{"formula": "HfTaSnSe6", "sg": "P3m1, No. 156", "xc": "r2SCAN+D3(BJ)", "cell volume per atom [Å³ per atom]": 24.4}
{"formula": "ordered WS1.5Te0.25Se0.25", "sg": "P1, No. 1", "xc": "r2SCAN+D3(BJ)", "hole conductivity effective mass (directional harmonic mean) [mₑ]": 0.758}
{"formula": "AgAuAl2O4", "sg": "P-6m2, No. 187", "xc": "SCAN", "cell volume per atom [Å³ per atom]": 11.0}
{"formula": "NaLi2Rh3S6", "sg": "R-3, No. 148", "case": "+1.6% [0001] uniaxial strain", "xc": "r2SCAN meta-GGA", "calculated VBM–CBM gap [eV]": 1.22}
{"formula": "LiGe2P3", "sg": "Cm, No. 8", "xc": "MS2", "calculated VBM–CBM gap [eV]": 0.00}
{"formula": "FePtSe4", "sg": "P21/c, No. 14", "xc": "r2SCAN meta-GGA", "remark": "doubtful", "Θ_D (elastic) [K]": 325.1}
{"formula": "Pb2P2O7", "sg": "C2/m", "xc": "HSE06 hybrid DFT", "calculated VBM–CBM gap [eV]": 4.30}
{"formula": "ordered W0.75Mo0.25N", "sg": "Fmm2, No. 42", "xc": "DFT (PBEsol)", "density of states N(E) averaged over approximately E_F ± 0.4 eV [states/eV per atom]": 0.513}